Task: estimate the r2SCAN result for carbon on the nitrogen site in Sr4CaB3N6 [Im-3m] (1 out of 12).
Answer: lattice constant a 7.633 angstrom, average distance from the dopant site to its nearest neighbor 1.425 angstrom and relative variation of the volume per atom 0.744 %

Task: estimate the r²SCAN-L result for niobium on the molybdenum site in La2MoO6 [P21/c] (1 out of 4).
Answer: total spin moment m_s of the cell 1 μB and maximum spin magnetic moment on a single atom 0.215 μB

Task: estimate the BEEF-vdW result for CsK4CuBi2 [R-3m].
Answer: computed energy band gap 0.23 eV

Task: estimate the vdW-DF2 result for a neutral vacant antimony site (site 1 of 2) in In7As5Sb2 [Cm] (42-atom cell, μ_i = μ_i(pure element)) (remark: doubtful: it includes the strain energy of another functional's geometry).
Answer: defect formation enthalpy ΔH_f -0.24 eV

Q: What does r2SCAN give for a neutral Zn vacancy in ZnCrPO5 [P-1] (32-atom cell)?
A: The mean radial shift ⟨Δr⟩ of the defect's first neighbours (negative if inward) is 0.133 angstrom and the largest displacement of a host atom is 0.206 angstrom.

Q: What does PBEsol give for antimony on the bismuth site in La5Rh2Bi [Fmmm] (1 out of 4)?
A: The substitutional energy is -0.46 eV.

Task: estimate the r2SCAN result for nitrogen on the oxygen site (next to 2 Ru) in RuWO5 [Pmma] (1 out of 20).
Answer: substitutional energy 2.54 eV

Q: What does r2SCAN give for MgCu2SiS2Te2 [Fmm2]?
A: The formation energy is -0.54 eV atom⁻¹.